Computed values

Task: estimate the MACE-MPA-0 (machine-learned potential) result for SrCoPdGa intermetallic in P21/m (superlattice with 2/2 periodicity).
Answer: K0 40 GPa

Q: What does PET-OMat-S (machine-learned potential) give for SiGeS4 in Pc (superlattice with 2/2 periodicity)?
A: The K0 is 21 GPa.

Task: estimate the DFT (PBEsol) result for AlB2-type lutetium diboride.
Answer: K0 188 GPa

Task: estimate the SevenNet-l3i5 (machine-learned potential) result for Rh4La2Si4ON in P4/mmm (superlattice with 1/1 periodicity).
Answer: K0 168 GPa

Q: What does PET-OMat-S (machine-learned potential) give for GaAlIn2Ti2Hf2 in Pmm2 (superlattice with 1/1 periodicity)?
A: The K0 is 100 GPa.

Q: What does PET-MAD-S 1.6+D3(BJ) (machine-learned potential) give for Sr2CuBi intermetallic in Fm-3m?
A: The K0 is 32 GPa.

Task: estimate the PET-OMat-S (machine-learned potential) result for TiRhNi4 intermetallic in F-43m.
Answer: K0 198 GPa

Q: What does MACE-MPA-0 (machine-learned potential) give for TaTiCo2 intermetallic in P4/mmm (superlattice with 1/1 periodicity)?
A: The K0 is 191 GPa.

Task: estimate the MACE-MPA-0 (machine-learned potential) result for Y3AsTe2 in P-3m1.
Answer: K0 64 GPa

Q: What does MACE-MPA-0 (machine-learned potential) give for MoCoNi3 in Cm?
A: The K0 is 228 GPa.

Q: What does MACE-MPA-0+D3(BJ) (machine-learned potential) give for SrCaO2 (strontium calcium oxide) in R-3m (superlattice with 1/1 periodicity)?
A: The K0 is 102 GPa.

Task: estimate the PET-OMat-S (machine-learned potential) result for Sc4SbAsS2 in R-3m (superlattice with 1/1 periodicity).
Answer: K0 82 GPa

Task: estimate the PET-OMat-S (machine-learned potential) result for TaTiNb4Mo6 in Cmmm (1 + 1 superlattice).
Answer: K0 204 GPa

Q: What does DFT (PBEsol) give for Sc2AsS in R-3m?
A: The K0 is 99 GPa.

Task: estimate the hybrid DFT (HSE06) result for wurtzite AlN in P63mc.
Answer: K0 214 GPa
When AlN (P63mc) is measured, the bulk modulus is 205 GPa.

Q: What does DFT (r2SCAN) give for In2SbAs in P4/mmm (superlattice with 1/1 periodicity)?
A: The K0 is 62 GPa.

Task: estimate the MACE-MPA-0 (machine-learned potential) result for FeCo2Ni2 intermetallic in P4/n (superlattice with 2/2 periodicity).
Answer: K0 186 GPa

Q: What does PET-OMAD-S (machine-learned potential) give for AlLaTeSe in Pm (superlattice with 3/3 periodicity)?
A: The K0 is 52 GPa.

Q: What does MACE-MPA-0 (machine-learned potential) give for Ta4AuGa intermetallic in I422?
A: The K0 is 229 GPa.

Q: What does DFT (PBEsol) give for CuNiZn2Ge in P2/m (1 + 1 superlattice)?
A: The K0 is 127 GPa.

Q: What does PET-MAD-S 1.6 (machine-learned potential) give for In4TeS in Cm (1 + 1 superlattice)?
A: The K0 is 33 GPa.

Task: estimate the MACE-MPA-0 (machine-learned potential) result for LuScMn2Ru2Si2Ge2 in C222 (1 + 1 superlattice).
Answer: K0 134 GPa

Q: What does PET-OMat-S (machine-learned potential) give for MgCaRbCsSb2 in Pm (superlattice with 2/2 periodicity)?
A: The K0 is 18 GPa.

Q: What does PET-MAD-S 1.6 (machine-learned potential) give for In4SeS in R-3m (superlattice with 2/2 periodicity)?
A: The K0 is 25 GPa.

Task: estimate the DFT (PBEsol) result for CaCoAuSiGe in P-4m2 (2 + 2 superlattice).
Answer: K0 103 GPa

Task: estimate the PET-MAD-S 1.6 (machine-learned potential) result for TaNbAu8Ag2 in P4/mmm (1 + 1 superlattice).
Answer: K0 127 GPa

Task: estimate the DFT (r2SCAN) result for Au2InSn intermetallic in P-6m2 (superlattice with 1/1 periodicity).
Answer: K0 88 GPa

Q: What does PET-MAD-S 1.6 (machine-learned potential) give for SrCaAgMg intermetallic in Pm (superlattice with 1/1 periodicity)?
A: The K0 is 25 GPa.

Q: What does PET-OMat-S (machine-learned potential) give for MoCo3Pt4 intermetallic in I4/mmm?
A: The K0 is 187 GPa.

Task: estimate the PET-OMat-S (machine-learned potential) result for TaCoMo intermetallic in Imma (superlattice with 1/1 periodicity).
Answer: K0 213 GPa

Q: What does PET-OMat-S (machine-learned potential) give for Zn2Ni2SrBaSi4 in C222?
A: The K0 is 78 GPa.

Task: estimate the DFT (PBEsol) result for B1 lead monoselenide.
Answer: K0 54 GPa
As measured, it has a bulk modulus of 50 GPa.